| compound | space group | system | theory | energy of formation [eV per atom] |
|---|---|---|---|---|
| W7Si3 | R-3m | - | r2SCAN | 0.20 |
| Ag₂CdGeO₄ | P4/nbm | - | r2SCAN | -0.95 |
| Ag₄PtSe₃ | C2/c | - | r2SCAN+rVV10 | -0.14 |
| CaMnTiN3 | C2/m | - | r2SCAN | -1.29 |
| NiMnIn2O6 | P21/c | - | r2SCAN+U | -1.75 |
| PaSc3OsPt3Sb4 | R3m | - | r2SCAN | -1.04 |
| Co₂In₂Si₃ | P3̄m1 | - | r2SCAN | -0.26 |
| CuPtS₂ | P4̄m2 | - | r2SCAN+rVV10 | -0.39 |
| ZrMoO₄ | P2₁/c | - | r2SCAN | -2.88 |
| NiIn₃O₆ | Pa3̄ | - | r2SCAN+U | -1.63 |
| TiRuO₄ | Cc | - | r2SCAN+U | -2.26 |
| TiWN₃ | C2/m | no spin | r2SCAN | -0.99 |